Simulation summary

Within HSEsol, the (110) surface of InGaAs2 (I-42d) (6.2 Å film) is found to have an ionization energy of 5.43 eV.
The (10-10) surface of BaRuV2O8 (P-3m1) (4.8 Å film) was studied in DFT-HSE06, where its largest spin moment on one atom equals 0.644 μB.
A Ga_{Al} center (11-fold site) in Al5PtMg (P4/mmm) (1 in 20) was studied in DFT-PBEsol, where its substitution energy equals 0.11 eV.
Within r2SCAN+rVV10, a V_{Ni}⁰ center in Ni4PtMo (F-43m) (24-atom cell) is found to have a density of states within about 0.4 eV of the Fermi level of 0.942 states/eV per atom.
Cu3TlSe2 (C2/m) was studied in DFT-HSE06, where its lattice constant a equals 15.23 Å, its lattice constant b equals 4.007 Å, its lattice constant c equals 8.580 Å, its density equals 7.539 g/cm³, its mean distance to the nearest neighbour equals 2.564 Å and its β of the conventional cell equals 111.5 °.
A (010) slab of Ga2Nb3Ti (about 13 Å thick (on the ordered crystal's own axes), with In for the outermost Ga) was studied in DFT-HSE06, where its density of states within about 0.2 eV of the Fermi level equals 0.658 states/eV per atom.
Within DFT-PBEsol, an Al_{Zn} center (site 1 of 2) in SnZn2GeN4 (I-4) (1 in 8) is found to have a substitution energy of -1.59 eV.
Zn2Ca2SrSi2 (11-20) (R-3m) (8.3 Å film) was studied in DFT-r2SCAN, where its surface energy equals 0.96 J/m².
Ga2Ag7Au2 (110) (C2/m) (9.3 Å film) was studied in DFT-HSE06, where its density of states within about 0.2 eV of the Fermi level equals 0.281 states/eV per atom.
Sc2AlNbO7 (Cm) was studied in DFT-PBEsol, where its elastic Debye temperature equals 508.8 K.
AgSr2Ge2 (001) (C2/m) (9.8 Å film) was studied in r2SCAN+D3(BJ), where its density of states within about 0.2 eV of the Fermi level equals 0.681 states/eV per atom.
Within r2SCAN+D3(BJ), a sheet of AuGaTe2 (Ibam) (1 layer) is found to have an electron affinity of 4.09 eV.